Computed values

* Zn–Si–W–O glass (19 at.% Zn, 10.8 at.% Si, 7.4 at.% W and 62.8 at.% O): r²SCAN with HSE06's shift (remark: a learned potential made the glass) calculated Tauc gap 4.20 eV, refractive index at 633 nm 1.787
* GeTeS glass (atomic ratio Ge:Te:S = 26:35:39): r²SCAN with HSE06's shift (remark: a learned potential made the glass; this method failed a lab check: Tauc gap, between like materials) calculated Tauc gap 0.976 eV